{"compound": "a free-standing (-201) film of 6 cation layers cut from β (C2/m) Ga2O3", "system": "indexed on a 12.2 × 3.0 × 5.8 Å cell, 2×1 cell, with 2 NH3 taken up on each face per 45 Å² cell", "method": "one-shot HSE06 on r2SCAN+rVV10 orbitals and geometries", "remark": "this method missed its lab check; sensitive to the arrangement of H; the k-mesh can miss a band edge", "ionization energy from the bulk VBM averaged over both surfaces [eV]": 5.46}
{"compound": "slab model of the monoclinic ZrO2 (001) surface (P21/c, free-standing, 4 cation layers)", "system": "27 Å² surface cell, 2 × (one O swapped for 2 F) on each of the top and bottom faces", "method": "one-shot HSE06 on r2SCAN+rVV10 orbitals and geometries", "remark": "not checked against measurements; the k-mesh can miss a band edge", "average ionization potential of the two surfaces [eV]": 10.25, "EA (average of both surfaces) [eV]": 4.55, "calculated bandgap energy (counting any surface states) [eV]": 5.7}
{"compound": "a free-standing (111) film of 5 cation layers cut from non-polar orthorhombic (Pbcn) HfO2", "system": "indexed on a 4.9 × 5.7 × 5.2 Å cell, with 2 × (O replaced by NH) on each face per 48 Å² cell", "method": "one-shot HSE06 on r2SCAN+rVV10 orbitals and geometries", "remark": "not checked against measurements; it may have no barrier to the lower form; sensitive to the arrangement of H; only metastable; the k-mesh can miss a band edge", "ionization energy of the surface with the higher vacuum level [eV]": 6.36, "ionisation potential referenced to the lower of the two faces' vacuum levels [eV]": 6.02, "electron affinity (E_vac − EC), higher-E_vac face [eV]": 1.64, "electron affinity relative to the lower of the film's two vacuum levels [eV]": 1.30, "calculated bandgap energy (counting any surface states) [eV]": 4.7}
{"compound": "a free-standing (100) film of 6 cation layers cut from polar orthorhombic (Pca21) Hf0.5Zr0.5O2", "system": "polar axis c, Hf and Zr in alternate planes, 1×2 cell, bare, doped with 2 Gd for Hf and 1 O vacancy per 51 Å² cell, dopants in the middle layers", "method": "one-shot HSE06 on r2SCAN+rVV10 orbitals and geometries", "remark": "not checked against measurements; the doped film is only metastable; the k-mesh can miss a band edge; 4f levels left out", "ionisation energy (face with the higher vacuum level before doping) [eV]": 8.17, "ionisation energy (face with the lower vacuum level before doping) [eV]": 8.42, "electron affinity (face with the higher vacuum level before doping) [eV]": 2.97, "electron affinity (face with the lower vacuum level before doping) [eV]": 3.21, "calculated bandgap energy (counting any surface states) [eV]": 5.2}
{"compound": "4-cation-layer unsupported (001) slab of anatase TiO2 (space group I41/amd)", "system": "clean surface", "method": "r2SCAN+rVV10", "remark": "not checked against measurements; the k-mesh can miss a band edge", "average ionization potential of the two surfaces [eV]": 6.81, "EA (average of both surfaces) [eV]": 4.42, "calculated bandgap energy (counting any surface states) [eV]": 2.4}
{"compound": "(110)-cut slab of B1-MgO (Fm-3m) with 10 cationic layers and vacuum on both sides", "system": "(2×2) surface cell, 2 × (O → NH) substitution per face per 50 Å²", "method": "one-shot HSE06 on r2SCAN+rVV10 orbitals and geometries", "remark": "this method missed its lab check; sensitive to the arrangement of H; the k-mesh can miss a band edge", "bulk-referenced IP of the surface with the higher vacuum energy [eV]": 6.87, "ionisation potential from the bulk valence band maximum at the lower-vacuum-level face [eV]": 6.65}
{"compound": "a free-standing (110) film of 2 cation layers cut from non-polar orthorhombic (Pbcn) Hf0.5Zr0.5O2", "system": "indexed on a 5.0 × 5.7 × 5.2 Å cell, Hf and Zr in alternate planes, bare", "method": "one-shot HSE06 on r2SCAN+rVV10 orbitals and geometries", "remark": "not checked against measurements; the film left that phase as it relaxed, and what it became depends on the search; the k-mesh can miss a band edge", "average ionization potential of the two surfaces [eV]": 7.36, "EA (average of both surfaces) [eV]": 1.55, "calculated bandgap energy (counting any surface states) [eV]": 5.8}
{"compound": "10-cation-layer free-standing (11-20) slab of hexagonal wurtzite GaN (P63mc)", "system": "biaxial strain ε = -2%, bare surfaces", "method": "r2SCAN+rVV10", "remark": "the same calculation in HSE06 missed its lab check; the k-mesh can miss a band edge", "ionization energy from the bulk VBM averaged over both surfaces [eV]": 5.96}
{"compound": "slab model of the monoclinic HfO2 (-111) surface (P21/c, free-standing, 6 cation layers)", "system": "bare, doped with 1 Si for Hf per 44 Å² cell, dopants in the middle layers", "method": "one-shot HSE06 on r2SCAN+rVV10 orbitals and geometries", "remark": "not checked against measurements; the k-mesh can miss a band edge", "ionization energy of the surface with the higher vacuum level [eV]": 7.63, "ionisation potential referenced to the lower of the two faces' vacuum levels [eV]": 7.55, "electron affinity (E_vac − EC), higher-E_vac face [eV]": 2.15, "electron affinity relative to the lower of the film's two vacuum levels [eV]": 2.07, "calculated bandgap energy (counting any surface states) [eV]": 5.5}
{"compound": "isolated slab with 6 metal-atom layers built from bulk P42/nmc HfO2 in the (101) orientation", "system": "indexed on a 3.6 × 3.6 × 5.2 Å cell, bare, doped with 1 Ce for Hf per 45 Å² cell, dopants in the second cation layer", "method": "one-shot HSE06 on r2SCAN+rVV10 orbitals and geometries", "remark": "not checked against measurements; the doped film is only metastable; the k-mesh can miss a band edge", "dopant-side surface ionization potential [eV]": 7.91, "ionisation potential of the surface furthest from the dopants [eV]": 7.90, "electron affinity χ on the dopant side [eV]": 3.46, "EA (far face) [eV]": 3.45, "calculated bandgap energy (counting any surface states) [eV]": 4.5}
{"compound": "a free-standing (-111) film of 6 cation layers cut from monoclinic (P21/c) Hf0.5Zr0.5O2", "system": "Hf and Zr in alternate planes, bare, doped with 1 Ti for Hf per 44 Å² cell, dopants in the outermost cation layer", "method": "one-shot HSE06 on r2SCAN+rVV10 orbitals and geometries", "remark": "not checked against measurements; the k-mesh can miss a band edge", "dopant-side surface ionization potential [eV]": 7.76, "ionisation potential of the surface furthest from the dopants [eV]": 7.59, "electron affinity χ on the dopant side [eV]": 2.65, "EA (far face) [eV]": 2.48, "calculated bandgap energy (counting any surface states) [eV]": 5.1}
{"compound": "free-standing SnO2(100) thin film (rutile, P42/mnm, 6 cation layers)", "system": "clean surface", "method": "r2SCAN+rVV10", "remark": "the same calculation in HSE06 missed its lab check; the k-mesh can miss a band edge", "ionization energy from the bulk VBM averaged over both surfaces [eV]": 8.36}